Computed values

According to evGW0@r2SCAN, V_Ca⁰ in Ca2 Hg1 I4 (R-3m) (simulation box of 28 atoms) has a calculated HOMO-LUMO energy gap ΔE_HL of 3.205 eV.
According to PBEsol, Sb_As in As1 C2 In1 Ta4 (P-6m2) (1 in every 4 substituted) has a substitution energy E_sub of 1.66 eV.
At the r2SCAN+rVV10 level, the (100) surface of Cr1 Na2 O4 (I-42m) (d_slab = 5.5 Å) shows an E_surf of 0.32 J/m^2.
According to r²SCAN, Ag_In (site 1 of 2) in Au12 Cr1 In3 (P4/mmm) (1 in every 6 substituted) (remark: doubtful) has a substitution energy E_sub of 0.11 eV.
According to r²SCAN, Hf_Cr⁰ (site 1 of 3) in C1 Cr1 Hf1 N1 (P3m1) (simulation box of 48 atoms) has a density of states N(E) averaged over approximately E_F ± 0.4 eV of 0.179 states/eV per atom, a spin polarization ratio near the Fermi energy of 25.03 %, a total magnetic moment per cell of 29.85 Bohr magnetons and a largest on-site spin moment of 2.553 Bohr magnetons.
According to r²SCAN, C_N (site 6 of 8) in N6 Zn1 (C2) (x_C = 8.33%) has a total magnetic moment per cell of 1 Bohr magnetons and a largest on-site spin moment of 0.351 Bohr magnetons.
At the r2SCAN+SOC level, LiTiAlGa (Pmm2) shows a calculated electronic band gap of 0.00 eV.
According to r²SCAN, Sn_P (site 4 of 4) in P4 Ru1 Si4 (P1) (1 in every 24 substituted) has a cell parameter a of 4.975 Å, a lattice parameter b of 5.665 Å, a cell parameter along the c axis of 6.220 Å, a doped-site bond distance d_avg, averaged over the 4 nearest neighbours of 2.498 Å and a relative variation of the volume per atom of 1.445 %.
According to HSE06, the (0001) surface of Ru2Co (P-3m1) (18.9 Å film) has a magnetic moment of 1.30 μB/atom.
At the r²SCAN level, the (010) surface of Fe1 S1 Se1 (P2₁/c) (d_slab = 11.0 Å) shows an E_surf of 1.22 J/m^2.
According to r²SCAN, a film, in (001) orientation, of La5 Ru1 Te4 (approximately 10 Å thick, indexed in the ordered unit cell, with Fe on the outermost Ru sites) has a calculated electronic band gap of 0.00 eV.
According to HSE06, the (010) surface of Ni2 Si2 Ti1 W1 (P2₁/m) (d_slab = 9.0 Å) has a density of states N(E) averaged over approximately E_F ± 0.2 eV of 0.390 states/eV per atom.
According to r²SCAN, Co_Pt⁰ in Co2 Pt1 (Pnma) (simulation box of 24 atoms) has an avg. 1NN radial relaxation around the defect (+ outward, − inward) of -0.067 Å and a maximum host-atom displacement of 0.106 Å.
According to PBEsol, a neutral B interstitial in α-CTa2 (P-3m1) (27-atom cell, Ta-rich) has a formation energy of -0.19 eV.
At the r2SCANh level, Sn_Se⁰ (site 4 of 4) in Pb5 Se7 Sn2 (Immm) (simulation box of 28 atoms) (remark: doubtful) shows a total magnetic moment per cell of 0.500 Bohr magnetons and a largest on-site spin moment of 0.120 Bohr magnetons.
At the HISS level, Hf substituting for Ni in B2 NiAl (Pm-3m) (1 in 16) shows a density of states N(E) averaged over approximately E_F ± 0.4 eV of 0.343 states/eV per atom.